First-principles data

Compound	Symmetry	System	Functional	Remark	Energy of substitution [eV]
Zr5GeSb3	P63/mcm	Al substituting for Ge, 1 in 4	GGA-PBEsol	-	0.8
red lead (Pb₃O₄)	-	Cr atom occupying a Pb lattice site (Cr_Pb) (6-fold site), 1 out of 12	r2SCAN+rVV10	-	-2.9
TaWMoCo₉	R3m	Zr atom occupying a Ta lattice site (Zr_Ta), 1 out of 4	HSE06	-	0.1
TaMo₃Ge₇Si	Pm	W atom occupying a Mo lattice site (W_Mo) (next to 9 Ge), 1 out of 6	GGA-PBEsol	-	0.6
Ga₃AlN₂P₂	Amm2	Pb atom occupying an Al lattice site (Pb_Al), 1 out of 4	GGA-PBEsol	-	3.2
BeGePAs	Cc	Sb substituting for P, 1 in 8	MACE-MPA-0+D3(BJ) (machine-learned potential)	-	1.1
Ti2W7	P-3m1	Ta substituting for W (next to 4 Ti and 10 W), 1 in 28	LDA	doubtful: it includes the strain energy of another functional's geometry	0.2
CsRbCd₂Sb₂	P4mm	Si atom occupying a Sb lattice site (Si_Sb) (site 1 of 2), 1 out of 8	PET-MAD-S 1.6 (machine-learned potential)	-	1.9
MoSTe	-	Re atom occupying a Mo lattice site (Re_Mo) (8-fold site) in a sheet, 1 out of 12	GGA-PBEsol	-	1.5
HfPd₂Ag	P4/mmm	Sc atom occupying a Hf lattice site (Sc_Hf), 1 out of 8	PET-OMAD-S (machine-learned potential)	-	-0.3
Ta₄NiAl	P4/mcc	Ga atom occupying an Al lattice site (Ga_Al), 1 out of 4	HSE06	-	-0.4
zinc-blende ZnS	F-43m	Si substituting for S, 1 in 16	LDA	doubtful: it includes the strain energy of another functional's geometry	5.1
TaNbNi₂Al₄	Cm	Zr atom occupying a Ta lattice site (Zr_Ta), 1 out of 4	GGA-PBEsol	-	-0.8
barium disilicide	P4₃32	La atom occupying a Ba lattice site (La_Ba), 1 out of 8	AM05	doubtful: it includes the strain energy of another functional's geometry	0.2
Ba5Ag	P4/mmm	Mg substituting for Ag, 1 in 4	vdW-DF-C09	doubtful: it includes the strain energy of another functional's geometry	0.4
chalcopyrite CdSiAs2	I-42d	Fe substituting for Cd, 1 in 8	r²SCAN	-	1.0
La2InGe2	P4/mbm	Ga substituting for In, 1 in 6	HSE06	doubtful: it includes the strain energy of another functional's geometry	0.2
HfCo₅	F4̄3m	Ni atom occupying a Co lattice site (Ni_Co) (16-fold site), 1 out of 20	r²SCAN	doubtful: it includes the strain energy of another functional's geometry	-0.1
Ba3SiO5	I4/mcm	Ni substituting for Si, 1 in 4	GGA-PBEsol	-	8.4
Rb2ZrBr6	I4/m	Cs substituting for Rb, 1 in 8	r2SCAN+D3(BJ)	-	-0.2
zirconium trisulfide	P2₁/m	Co atom occupying a Zr lattice site (Co_Zr), 1 out of 8	HSE06	doubtful: it includes the strain energy of another functional's geometry	5.8
chalcopyrite CuBSe<sub>2</sub>	-	Zn replacing B, 1 of 8 replaced	GGA-PBEsol	-	-0.6
Li₂MgCdBi₂	P4̄m2	Be atom occupying a Mg lattice site (Be_Mg), 1 out of 4	r²SCAN	-	1.7
L12 NbRu₃	Pm3̄m	Ir atom occupying a Nb lattice site (Ir_Nb), 1 out of 8	OFR2	doubtful: it includes the strain energy of another functional's geometry	0.9
Be₂Nb₃	P4/mbm	Mn atom occupying a Nb lattice site (Mn_Nb) (12-fold site), 1 out of 18	GGA-PBEsol	-	0.2
Sn₃Ge₂Si₇	P3m1	P atom occupying a Si lattice site (P_Si) (site 7 of 7), 1 out of 21	LDA	doubtful: it includes the strain energy of another functional's geometry	0.0
Co₅B₂Si	Fmmm	Pt atom occupying a Co lattice site (Pt_Co) (3-fold site), 1 out of 20	r²SCAN	-	0.4
Be3ZnTe4	P-43m	Au substituting for Be, 1 in 12	r²SCAN	doubtful	1.4
Cs₃RhF₆	R3̄	Rb atom occupying a Cs lattice site (Rb_Cs) (site 1 of 2), 1 out of 9	r²SCAN	-	-0.2
VW₂GeSi₅	I4mm	Ta atom occupying a vanadium lattice site (Ta_V), 1 out of 4	GGA-PBEsol	-	0.2
K₅PdO₂Br	P4/mmm	Cs atom occupying a K lattice site (Cs_K) (10-fold site), 1 out of 20	SevenNet-l3i5 (machine-learned potential)	-	0.1
La₄SbSe₃	Pmmm	Cl atom occupying a Se lattice site (Cl_Se) (site 2 of 2), 1 out of 12	LDA	doubtful: it includes the strain energy of another functional's geometry	0.5